{"compound": "Sn3RhCo3Ge3Te6", "space_group": "R-3", "method": "r2SCAN meta-GGA", "net magnetic moment [μB/atom]": 0.0}
{"compound": "Ti7SiO16", "space_group": "R32", "method": "r2SCANh", "net magnetic moment [μB/atom]": 0.0}
{"compound": "Co3Be17Al4", "space_group": "P-43m", "method": "r2SCAN meta-GGA", "net magnetic moment [μB/atom]": 0.0}
{"compound": "OsGe2", "space_group": "P4/mmm", "method": "DFT (PBEsol)", "net magnetic moment [μB/atom]": 0.0}
{"compound": "PbCa2", "space_group": "Pnma", "method": "r2SCAN+rVV10", "net magnetic moment [μB/atom]": 0.0}
{"compound": "IrTcSi3", "space_group": "P-4c2", "method": "r2SCAN meta-GGA", "net magnetic moment [μB/atom]": 0.0}
{"compound": "Co12Fe11B6", "space_group": "Fm-3m", "method": "r2SCAN meta-GGA", "net magnetic moment [μB/atom]": 1.6}
{"compound": "PtFeO2", "space_group": "R-3m", "method": "r2SCANh", "remark": "the magnetic order is undecided", "net magnetic moment [μB/atom]": 0.0}
{"compound": "Be2MoNb2C4", "space_group": "R-3m", "method": "r2SCAN meta-GGA", "net magnetic moment [μB/atom]": 0.0}
{"compound": "Y3C2", "space_group": "P-3m1", "method": "r2SCAN+D4", "net magnetic moment [μB/atom]": 0.0}
{"compound": "Zn2Pt3Ba", "space_group": "P6/mmm", "method": "optB86b-vdW", "net magnetic moment [μB/atom]": 0.0}
{"compound": "Os5NiW4", "space_group": "Amm2", "method": "r2SCAN meta-GGA", "net magnetic moment [μB/atom]": 0.0}
{"compound": "Co3CuAg2O6", "space_group": "P-3m1", "method": "r2SCAN+U", "net magnetic moment [μB/atom]": 0.0}
{"compound": "InSbS3", "space_group": "R-3m", "method": "r2SCAN+rVV10", "net magnetic moment [μB/atom]": 0.0}
{"compound": "ordered Mg0.2Zn0.8Se", "space_group": "P3m1", "method": "r2SCAN meta-GGA", "net magnetic moment [μB/atom]": 0.0}
{"compound": "Sn16Al16La6Sb21", "space_group": "P-3m1", "method": "r2SCAN meta-GGA", "net magnetic moment [μB/atom]": 0.0}
{"compound": "tungstenite (WS2)", "space_group": "P63/mmc", "method": "rev-vdW-DF2", "net magnetic moment [μB/atom]": 0.0}
{"compound": "AgLa3", "space_group": "R-3c", "method": "r2SCAN+rVV10", "net magnetic moment [μB/atom]": 0.0}
{"compound": "ordered Sr0.5Ca0.5O", "space_group": "R-3m", "method": "r2SCAN meta-GGA", "net magnetic moment [μB/atom]": 0.0}
{"compound": "Al3Be2BS8", "space_group": "P-4", "method": "r2SCAN meta-GGA", "net magnetic moment [μB/atom]": 0.0}
{"compound": "Sr8Ni7H24", "space_group": "I4/mmm", "method": "r2SCAN meta-GGA", "remark": "the magnetic order is undecided", "net magnetic moment [μB/atom]": 0.0}
{"compound": "AlTiTaO6", "space_group": "Pc", "method": "BEEF-vdW", "net magnetic moment [μB/atom]": 0.0}
{"compound": "Ca5As3", "space_group": "P63/mcm", "method": "r2SCAN meta-GGA", "remark": "the magnetic order is undecided", "net magnetic moment [μB/atom]": 0.1}
{"compound": "NiScC2", "space_group": "P4/nmm", "method": "r2SCAN meta-GGA", "net magnetic moment [μB/atom]": 0.0}